polar o-HfO2 with 3.12% of the cations replaced by Mg and 1.56% of the O sites left vacant as compensation, clamped to the polar phase's (001) plane at -2% biaxial strain, in its own lowest orientation, one quasi-random Hf31MgO63 cell by r2SCAN (remark: not checked against measurements) → minimum pseudocubic lattice parameter 4.927 Å, length of the middle pseudocubic axis 5.134 Å, longest pseudocubic lattice constant 5.260 Å
Ca:Hf0.5Zr0.5O2 in the antipolar Pbca phase, 3.12 cation% Ca, with compensating V_O on 1.56% of O sites, clamped to the polar phase's (001) plane at -1% biaxial strain, in its own lowest orientation, one quasi-random Zr16Hf15CaO63 cell by r2SCAN (remark: not checked against measurements) → minimum pseudocubic lattice parameter 5.005 Å, length of the middle pseudocubic axis 5.125 Å, longest pseudocubic lattice constant 5.216 Å
t-ZrO2:Ba (P42/nmc) with 3.12% Ba on the cation sublattice and 1.56% charge-compensating V_O on the O sublattice, clamped to the polar phase's (111) plane at 0% biaxial strain, in its own lowest orientation, one quasi-random Zr31BaO63 cell by LDA (remark: not checked against measurements) → minimum pseudocubic lattice parameter 5.062 Å, length of the middle pseudocubic axis 5.064 Å, longest pseudocubic lattice constant 5.141 Å
antipolar orthorhombic (Pbca) ZrO2 with V on 12.5% of the cation sites and compensating vacancies on 3.12% of the cation sites, stress-free, one quasi-random Zr27V4O64 cell by r2SCAN (remark: not checked against measurements) → minimum pseudocubic lattice parameter 4.999 Å, length of the middle pseudocubic axis 5.092 Å, longest pseudocubic lattice constant 5.247 Å
t-ZrO2:Sr (P42/nmc) with 6.25% Sr on the cation sublattice and 3.12% charge-compensating V_O on the O sublattice, stress-free, one quasi-random Zr30Sr2O62 cell by r²SCAN+rVV10 (remark: not checked against measurements) → minimum pseudocubic lattice parameter 5.111 Å, length of the middle pseudocubic axis 5.127 Å, longest pseudocubic lattice constant 5.178 Å
In-Ta co-doped Pbcn Hf0.5Zr0.5O2 (3.12 cat.% In, 3.12 cat.% Ta), stress-free, one quasi-random Hf15Zr15InTaO64 cell by PBEsol (remark: not checked against measurements) → minimum pseudocubic lattice parameter 4.938 Å, length of the middle pseudocubic axis 5.199 Å, longest pseudocubic lattice constant 5.700 Å
t-phase (P42/nmc) ZrO2 with Ce dopants on 6.25% of cation sites filling adjacent cation planes in turn, planes normal to c in the polar phase, stress-free, Zr30Ce2O64 cell by HSE06 (remark: not checked against measurements) → minimum pseudocubic lattice parameter 5.096 Å, length of the middle pseudocubic axis 5.097 Å, longest pseudocubic lattice constant 5.219 Å
t-Hf0.5Zr0.5O2:Al (P42/nmc) with 6.25% Al on the cation sublattice and 1.56% charge-compensating V_O on the O sublattice, clamped to the polar phase's (111) plane at -2% biaxial strain, in its own lowest orientation, one quasi-random Hf15Zr15Al2O63 cell by r²SCAN+rVV10 (remark: not checked against measurements; the tetragonal cell is distorted, and is tetragonal only on average) → minimum pseudocubic lattice parameter 5.063 Å, length of the middle pseudocubic axis 5.080 Å, longest pseudocubic lattice constant 5.204 Å
monoclinic (P21/c) Hf0.5Zr0.5O2 with Mg on 6.25% of the cation sites and compensating vacancies on 3.12% of the O sites, clamped to the polar phase's (111) plane at 0% biaxial strain, in its own lowest orientation, one quasi-random Hf15Zr15Mg2O62 cell by r2SCAN (remark: not checked against measurements; the monoclinic phase is strongly distorted) → minimum pseudocubic lattice parameter 5.082 Å, length of the middle pseudocubic axis 5.174 Å, longest pseudocubic lattice constant 5.376 Å
P21/c ZrO2 with 6.25% of the cations replaced by Sc, charge-balanced by O vacancies at 1.56% site concentration, clamped to the polar phase's (001) plane at +1% biaxial strain, in its own lowest orientation, one quasi-random Zr30Sc2O63 cell by r2SCAN (remark: not checked against measurements) → minimum pseudocubic lattice parameter 5.121 Å, length of the middle pseudocubic axis 5.274 Å, longest pseudocubic lattice constant 5.329 Å
tetragonal (P42/nmc) HfO2 with Ti on 6.25% of the cation sites, clamped to the polar phase's (001) plane at -3% biaxial strain, in its own lowest orientation, one quasi-random Hf30Ti2O64 cell by r²SCAN+rVV10 (remark: not checked against measurements; the tetragonal cell is distorted, and is tetragonal only on average) → minimum pseudocubic lattice parameter 4.849 Å, length of the middle pseudocubic axis 5.065 Å, longest pseudocubic lattice constant 5.278 Å
tetragonal (P42/nmc) ZrO2 with Er on 6.25% of the cation sites and compensating vacancies on 1.56% of the O sites, clamped to the polar phase's (111) plane at 0% biaxial strain, in its own lowest orientation, one quasi-random Zr30Er2O63 cell by PBEsol (remark: not checked against measurements) → minimum pseudocubic lattice parameter 5.081 Å, length of the middle pseudocubic axis 5.091 Å, longest pseudocubic lattice constant 5.180 Å